Calculated properties

Within r²SCAN, an Au dopant on an Ir site (Au_{Ir}) (site 4 of 4) in monoclinic BaIrO3 (space group C2/m) (1 in 6) is found to have a mean density of states in a window of roughly ±0.4 eV centred on EF of 0.365 states/eV per atom, a spin polarization near the Fermi level of -31.39 %, a net spin magnetisation per cell of 3.96 μB and a largest atomic spin magnetic moment of 0.693 μB.
A Pb dopant on an Ag site (Pb_{Ag}) in cesium silver oxide CsAgO (space group I4/mmm) (1 in 12) was studied in GGA-PBEsol, where its substitutional energy equals 0.44 eV.
Zr2VMo2Ir intermetallic (space group Cmcm) was studied in MS-B86bl (remark: doubtful: it includes the strain energy of another functional's geometry), where its heat of formation equals -0.41 eV per atom.
The (100) facet of cobalt silicide CoSi (space group P2_1/c) (7.6 Å film) was studied in GGA-PBEsol, where its surface formation energy equals 2.52 J m⁻².
Within LDA, a Sn dopant on a Zn site (Sn_{Zn}) in wurtzite ZnTe (1 in 18) is found to have a substitutional energy of 1.76 eV.
Pb2CdS2Se (space group P1) was studied in GGA-PBEsol (remark: doubtful: it relaxed to a cell whose proportions differ from the given one's by over 8%), where its effective mass of electrons equals 0.22 m_0.
Within vdW-DF3-opt2, an ultrathin sheet of Pt3TaTeSe7 (space group Pm) (1 layer) is found to have a mean density of states in a window of roughly ±0.2 eV centred on EF of 0.400 states/eV per atom.
Within r2SCAN+SOC, the (101) facet of BaAg4Zn4 intermetallic (space group I4/m) (8.1 Å film) is found to have a mean density of states in a window of roughly ±0.2 eV centred on EF of 0.385 states/eV per atom.
A neutral vanadium monovacancy (v_{V}) (site 1 of 5) in V12Al3Sn intermetallic (space group Pmmm) (32-atom cell, from the pure elements) was studied in GGA-PBEsol, where its ΔEf equals 2.46 eV.
I substituting for Te (site 4 of 5) in HfSeTe (space group Cm) (1 in 10) was studied in TM (remark: doubtful: it includes the strain energy of another functional's geometry), where its substitutional energy equals -0.38 eV.
Within LDA, the MgCd3STe3 (11-20) surface (space group R3m) (11.2 Å film) is found to have a theoretical minimum direct band gap of 1.450 eV.
Y substituting for Gd in GdPdCd (space group P-62m) (11.1% Y) was studied in GGA-PBEsol, where its lattice parameter a equals 7.531 angstrom, its unit cell dimension c equals 3.891 angstrom, its average distance from the dopant site to its 11 nearest neighbors equals 3.149 angstrom and its relative change in volume per atom equals -0.110 %.
Within r²SCAN, the lanthanum zinc nickel germanide LaZnNiGe2 (space group I-4m2) is found to have a mean density of states in a window of roughly ±0.4 eV centred on EF of 0.314 states/eV per atom.
A neutral Cu-on-Cr antisite in CuInCrS4 (space group Imma) (28-atom cell, from the pure elements) was studied in MACE-MPA-0 (machine-learned potential), where its ΔEf equals 2.34 eV.
The (10-11) facet of tin telluride SnTe2 (space group P-3m1) (9.3 Å film) was studied in GGA-PBEsol, where its mean density of states in a window of roughly ±0.2 eV centred on EF equals 0.736 states/eV per atom.
The (010) facet of potassium lithium bromide K2Li3Br5 (space group C2/m) (8.4 Å film) was studied in r2SCAN+D4, where its E_vac − E_VBM equals 6.52 eV.
Y6AsSe5 (space group C2/m) was studied in HSE12s, where its theoretical Eg equals 0.00 eV.
Within GGA-PBEsol, the (110) facet of rubidium silver telluride RbAg3Te2 (space group C2/m) (4.3 Å film) is found to have an E_vac − E_VBM of 4.41 eV.
Within HSE, the (100) surface of WV2O6 (space group P42/mnm) (7.0 Å film) (remark: doubtful: the run may have ended in a false, metastable or unconverged electronic or spin state) is found to have a largest atomic spin magnetic moment of 1.593 μB.
A neutral H interstitial in HfCoAs (space group Pnma) (24-atom cell) was studied in optB86b-vdW, where its mean density of states in a window of roughly ±0.4 eV centred on EF equals 0.484 states/eV per atom.
A neutral H interstitial defect (H_{i}) in Zr4GeP2 (space group P2_1/m) (28-atom cell) was studied in r²SCAN, where its mean density of states in a window of roughly ±0.4 eV centred on EF equals 0.426 states/eV per atom.
Within optPBE-vdW, Cu substituting for Co (next to 2 Co, 2 Fe, 6 Ni and 2 Pt) in FeCo3PtNi3 (space group P2/m) (1 in 12) is found to have a mean density of states in a window of roughly ±0.4 eV centred on EF of 1.109 states/eV per atom, a spin polarization near the Fermi level of -50.82 %, a net spin magnetisation per cell of 37.3 μB and a largest atomic spin magnetic moment of 2.695 μB.
Within LDA, a neutral native Te interstitial (Te_{i}) in Mo4S7Te (space group Cm) (24-atom cell, from the pure elements) (remark: doubtful: it includes the strain energy of another functional's geometry) is found to have a ΔEf of 2.20 eV.
The (11-20) surface of Si4C (space group R-3m) (5.2 Å film) was studied in HSE, where its workfunction equals 4.95 eV.